r2SCAN on HSE06 geometries predicts that Y on Si's site in β-Si3N4 in P63/m (charge -2, spin 1/2, about Cs symmetry, nucleus: N with 2 Si at 1.62 to 1.65 Å and 1 Y at 2.11 Å, 2.11 Å from the atom with the most spin, mean of 2 alike) (remark: this charge is never the stable one) has an integrated spin magnetization in the atom's Voronoi volume of 0.038 electrons.

HSE06 (partly with r2SCAN force constants) + T-matrix and Boltzmann transport gives a B substitutional on N in wurtzite aluminum nitride in P6₃mc, #186 (q = +4, B relaxed into a vacancy–B_i-like complex, phonon–electron scattering omitted, n_def = 1 × 10^20 cm^-3) (remark: the same calculation in r2SCAN missed its lab check on dopants that give free carriers; the defect's scattering is probably a little low) a mean defect-induced phonon scattering rate at 2 THz of 1.4 ns⁻¹, a mean defect-induced phonon scattering rate at 3 THz of 7.9 ns⁻¹, a mean defect-induced phonon scattering rate at 4 THz of 47 ns⁻¹, a mean defect-induced phonon scattering rate at 6 THz of 220 ns⁻¹, a mean defect-induced phonon scattering rate at 8 THz of 260 ns⁻¹ and a mean defect-induced phonon scattering rate at 12 THz of 270 ns⁻¹.

HSE06 on r2SCAN geometries gives an In atom (neighbours O at 2.05, 2.12, 2.12, 2.15, 2.19 and 2.61 Å; nearest metal Zn at 3.12 Å; 4.78 Å from the defect) at an O vacancy (charge +1; the missing O was bonded to 2 In and 1 Zn; nearest metals In at 2.0 Å, Zn at 2.1 Å, In at 2.2 Å, Ga at 3.5 Å and In at 3.5 Å) in amorphous phase of In-Ga-Zn-O with 4:2:3 cation stoichiometry (remark: a learned potential made the glass; it may ionize in a larger cell; this form is never the stable one in HSE06) a local s spin magnetization inside the PAW sphere of 0.003 electrons, an atomic p spin population (PAW sphere) of 0.001 electrons and a local d spin magnetization in the PAW sphere of 0.000 electrons.

r2SCAN with HSE06 band edges gives Ag on Hf's site in HfO2 in Pca21 an E_ZPL (electron capture, initial charge -2) of 3.06 eV, a lattice reorganization energy λ (e⁻ capture, initial q = -2) of 0.95 eV, a mean phonon energy of the q → q − 1 electron-capture transition with q = -2 of 63 meV, a Huang–Rhys factor (lower bound) for electron capture in the -2 charge state of 15.0, a classical energy barrier to non-radiative electron capture by the defect in charge state -2 of 1.17 eV and a FWHM at room temperature of the luminescence from electron capture by a centre of charge -2 of 0.63 eV.